According to HSE06 ΔSCF on r²SCAN+rVV10 geometries, a Cl atom (bonded to Hf, and to Ga of the surface) of intact adsorbed HfCl4 on bare In0.5Ga0.5As(110) (coverage 0.69 per nm²) (remark: not checked against measurements; the alloy is an ordered stand-in) has an EB(Cl 2p3/2) − EB(Cl 2p3/2, Cl bonded to Hf in HfCl4 gas) of -2.37 eV.
At the r²SCAN ΔSCF on r²SCAN+rVV10 geometries level, a Cl atom (bonded to Al; accepting an H bond from O; one of 3 alike) of intact adsorbed AlCl3 on AlN(0001) with 75% OH and 25% H2O on the top-layer Al sites (coverage 1.00 per nm²) (remark: not checked against measurements; the slab has an unscreened polarization field; the surface is metastable, as it has a lower form; a bond of the surface opens) shows an EB(Cl 2p3/2) − EB(Cl 2p3/2, Cl bonded to Al in AlCl3 gas) of -3.80 eV, an initial-state component of the Cl 2p3/2 binding energy shift with respect to Cl bound to Al in gaseous AlCl3 of -2.54 eV and an electronic relaxation part of the chlorine 2p3/2 XPS shift, referenced to Cl attached to Al in AlCl3 vapour of -1.26 eV.
At the HSE06 ΔSCF on r²SCAN+rVV10 geometries level, a Cl atom (bonded to Mo) of intact adsorbed MoCl5 on non-crystalline Al2O3 carrying 7.2 OH per nm² of surface (coverage 0.90 per nm²) (remark: not checked against measurements; one small patch, and a learned potential made the glass; the surface is metastable, as it has a lower form; less sure, as electrons probably drifted into a level that the hole pulls down) shows an EB(Cl 2p3/2) − EB(Cl 2p3/2, Cl bonded to H in HCl gas) of -2.90 eV.
According to r²SCAN ΔSCF on r²SCAN+rVV10 geometries, a Cl atom (in Cl3H2NTa; bonded to Ta; accepting an H bond from O; one of 3 alike) of the adsorbed product of the step O-TaCl4* + NH3 → O-TaCl3(NH2)* + HCl (earlier: TaCl5 binds at O-H and loses Cl as HCl) on silanol-terminated SiO2 (α-cristobalite, (101) face) with 4.9 single ≡Si–OH sites per nm² (coverage 0.61 per nm²) (remark: not checked against measurements; the product may have lower forms) has a Cl 2p3/2 binding energy shift with respect to the mean Cl bonded to Ta in the free TaCl5 molecule (5 atoms) of -1.36 eV, an initial-state contribution to the Cl 2p3/2 XPS shift relative to Cl bonded to Ta in the isolated TaCl5 molecule, averaged over 5 such atoms of -0.84 eV and a final-state (screening) contribution to the Cl 2p3/2 binding-energy shift relative to Cl bonded to Ta in gaseous TaCl5, averaged over 5 such atoms of -0.52 eV.
At the r²SCAN ΔSCF on r²SCAN+rVV10 geometries level, a Cl atom (bonded to 2 Zn of the surface; Cl-surface Zn 2.20 to 2.52 Å) of the adsorbed product of the step TiCl3* → TiCl2* + Cl* (earlier: TiCl4 dissociates at its bond to Cl) on bare w-ZnO(10-10) (coverage 0.75 per nm²) (remark: not checked against measurements; the product may have lower forms) shows an EB(Cl 2p3/2) − EB(Cl 2p3/2, Cl bonded to Ti in TiCl4 gas) of -2.13 eV, an initial-state component of the Cl 2p3/2 binding energy shift with respect to Cl bound to Ti in gaseous TiCl4 of -0.99 eV and an electronic relaxation part of the chlorine 2p3/2 XPS shift, referenced to Cl attached to Ti in TiCl4 vapour of -1.14 eV.
According to r²SCAN ΔSCF on r²SCAN+rVV10 geometries, a Cl atom (in BCl2; bonded to B) of reacted BCl3 (split into BCl2 (on C and Si) and Cl (on Si)) on bare 4H-SiC(11-20) (coverage 0.93 per nm²) (remark: not checked against measurements; other products may be lower; less sure, as electrons probably drifted into a level that the hole pulls down) has an EB(Cl 2p3/2) − EB(Cl 2p3/2, Cl bonded to B in BCl3 gas) of -1.23 eV and an electronic relaxation part of the chlorine 2p3/2 XPS shift, referenced to Cl attached to B in BCl3 vapour of -2.06 eV.
According to r²SCAN ΔSCF on r²SCAN+rVV10 geometries, a Cl atom (bonded to Si, and to Ti of the surface; one of 2 alike) of intact adsorbed SiHCl3 on hydroxylated anatase TiO2(001), with 4.7 terminal OH per nm² (coverage 0.78 per nm²) (remark: not checked against measurements; the real surface's full reconstruction is left out) has an EB(Cl 2p3/2) − EB(Cl 2p3/2, Cl bonded to Si in SiHCl3 gas) of -2.00 eV, an initial-state component of the Cl 2p3/2 binding energy shift with respect to Cl bound to Si in gaseous SiHCl3 of -0.20 eV and an electronic relaxation part of the chlorine 2p3/2 XPS shift, referenced to Cl attached to Si in SiHCl3 vapour of -1.80 eV.
At the PBEsol ΔSCF on r²SCAN+rVV10 geometries level, a Cl atom (bonded to 3 Ta of the surface) of reacted AlMe2Cl (split into C2H5Al (on Ta), H (on Ta) and Cl (on Ta)) on pristine Ta(110) (coverage 0.81 per nm²) (remark: not checked against measurements; other products may be lower) shows a core-level Cl 2p3/2 binding-energy shift (relative to Cl bonded to Al in gaseous AlMe2Cl, after adding the adsorbate-free surface's work function) of -0.70 eV.